First-principles data

formula; case; functional; remark; ΔE_el for the reaction [eV]; ΔG_rxn (200 °C, each gas at 1 bar) [eV]; ΔG_rxn (300 °C, each gas at 1 bar) [eV]; ΔG_rxn (400 °C, each gas at 1 bar) [eV]
reaction Ir(C2H4)2(acac)(g) + 43/2 O3(g) → Ir(s) + 7 CO2(g) + 2 CO(g) + 43/2 O2(g) + 15/2 H2O(g); acac: acetylacetonate; r²SCAN+rVV10//rev-vdW-DF2; this method missed its lab check, putting depositions too far uphill; -81.42; -92.03; -94.28; -96.48
reaction Ni(tmeda)Cl2(g) + 1/3 (CH3)2NNH2(g) → Ni(s) + tmeda(g) + 2/3 HCN(g) + 2 HCl(g); tmeda: tetramethylethylenediamine; r²SCAN+rVV10//rev-vdW-DF2; this method missed its lab check, putting depositions too far uphill; 2.55; 0.43; 0.06; -0.31
reaction Co(iPr-amd)2(g) + SiH3N(CH3)2(g) → CoSi(s) + CH3NCH2(g) + 4 CH3CCH(g) + 2 CH3CN(g) + 8 H2(g) + N2(g); iPr-amd: N,N'-diisopropylacetamidinate; RPBE//rev-vdW-DF2; this method missed its lab check, putting depositions too far uphill; 10.10; -1.87; -3.91; -5.97
the reaction TiCpCl3(g) + 2 SiCl4(g) + 13 H2(g) → TiSi2(s) + 5 CH4(g) + 11 HCl(g); -; optB88-vdW//rev-vdW-DF2; this method missed its lab check, putting depositions too far uphill; 3.93; 4.25; 4.08; 3.94
reaction 2 Ni(CH2CHCH2)Cp(g) + 31 Al(CH3)2Cl(g) → Ni2Al3(s) + 25/2 AlCp(g) + 31/2 Al(CH3)Cl2(g) + 97/2 H2(g); -; optB88-vdW//rev-vdW-DF2; this method missed its lab check, putting depositions too far uphill; 34.15; 7.93; 4.08; 0.15
reaction Mo(PhMe)2(g) + 6 H2(g) → Mo(s) + 7 C2H4(g); -; r²SCAN+rVV10//rev-vdW-DF2; this method missed its lab check, putting depositions too far uphill; 1.23; 0.70; 0.44; 0.21
reaction 2 Cu(P(CH3)3)(acac)(g) → Cu(s) + Cu(acac)2(g) + 2 P(CH3)3(g); acac: acetylacetonate; optB88-vdW//rev-vdW-DF2; this method missed its lab check, putting depositions too far uphill; 0.55; -0.06; -0.17; -0.28
the reaction MoH2Cp2(g) + 3 SiH2I2(g) → MoSi2(s) + SiI2(g) + 5 C2H2(g) + 2 H2(g) + 4 HI(g); -; optB88-vdW//rev-vdW-DF2; this method missed its lab check, putting depositions too far uphill; 12.97; 6.62; 5.45; 4.27
reaction Ni(iPr-dad)2(g) + 2 SiH2I2(g) → NiSi2(s) + 2 iPr-dad(g) + 2 H2(g) + 2 I2(g); iPr-dad: 1,4-diisopropyl-1,4-diazabutadiene; rev-vdW-DF2; this method missed its lab check, putting depositions too far uphill; 2.10; -0.04; -0.45; -0.86
reaction Ti(N(CH3)2)3Cp(g) + 25/8 SiH2I2(g) → TiSi(s) + SiI4(g) + 3 CH3NCH2(g) + 5/2 C2H4(g) + 9/8 SiI2(g) + 17/8 H2(g); -; r²SCAN+rVV10//rev-vdW-DF2; this method missed its lab check, putting depositions too far uphill; 6.35; 2.10; 1.28; 0.47
overall reaction 5 Ti(C6H6)2(g) + 3 SiH3N(CH3)2(g) → Ti5Si3(s) + 10 C6H6(g) + 3 CH3NCH2(g) + 6 H2(g); -; rev-vdW-DF2; this method missed its lab check, putting depositions too far uphill; -1.78; -9.09; -10.48; -11.87
reaction HfCp2Cl2(g) + 11/3 SiH2Cl2(g) → HfSi(s) + 5/3 CpH(g) + 5/3 SiHCl3(g) + SiCl2(g) + 5/6 C2H4(g) + 7/3 HCl(g); -; optB88-vdW//rev-vdW-DF2; this method missed its lab check, putting depositions too far uphill; 5.37; 3.40; 2.99; 2.59